r2SCAN predicts that tetragonal AlNi4(001) [I4/m, No. 87] (5.3 Å thick) has a surface energy γ of 2.49 J/m2.

HSE06 predicts that monoclinic ordered Hf0.5Ti0.5S2(100) [P2_1, No. 4] (17.4 Å thick) has a surface energy γ of 0.49 J/m2.

r2SCAN+rVV10 gives substitutional Zn on the Bi site in rhombohedral double perovskite TaBiBa2O6 (1 out of 4) (remark: doubtful) a substitutional energy of -0.05 eV.

rev-vdW-DF2 predicts that TaPd [P4/nmm] has a mean density of states in a window of roughly ±0.4 eV centred on EF of 0.630 states/eV per atom.

HISS gives the (110) surface of Cu2GeSe3 [Cmc21] (11.7 Å film) (remark: doubtful: it includes the strain energy of another functional's geometry) a surface energy γ of 0.33 J/m2.

PBEsol predicts that tetragonal GaZn4Zr5(110) [P4/mmm, No. 123] (4.4 Å thick) has a workfunction of 3.68 eV.

HISS predicts that the (110) surface of Y4Ag3Zn [P4/mmm] (7.5 Å film) (remark: doubtful) has a mean density of states in a window of roughly ±0.2 eV centred on EF of 0.735 states/eV per atom.

rev-vdW-DF2 predicts that hexagonal Al3Pt2La [P6/mmm, No. 191] has a mean density of states in a window of roughly ±0.4 eV centred on EF of 0.511 states/eV per atom.

HSE06 gives orthorhombic Ga2InNAs2 [Imm2, No. 44] a formation energy of -0.14 eV/atom.

r2SCAN predicts that the (10-11) surface of Pd2CuSn4 [R-3m] (11.0 Å film) has an average nearest-neighbor distance ⟨dNN⟩ of 2.656 angstrom, a slab thickness between the outermost nuclei of 9.378 angstrom and a smallest interatomic separation of 2.606 angstrom.

PBEsol+DMFT gives tetragonal AuPd2Mn [P4/mmm, No. 123] a largest local d moment surviving at long times in the paramagnet of 4.130 μB and a largest unscreened (instantaneous) d-shell local moment of 4.205 μB.

r2SCAN gives Te substituting for Se (site 4 of 7) in TaW3SSe7 [Cm] (7.14% Te) (remark: doubtful: the cells may differ in a second way, such as a distortion that only some of them made, so their differences needn't come from the stated change) a mean density of states in a window of roughly ±0.4 eV centred on EF of 0.209 states/eV per atom.